DFT results

r²SCAN+rVV10 predicts that Mg2GeSe4 (No. 121) has an E_f of -0.93 eV per atom. DFT-r2SCAN gives Y2CuAgGa2 (No. 156) an E_f of -0.55 eV per atom.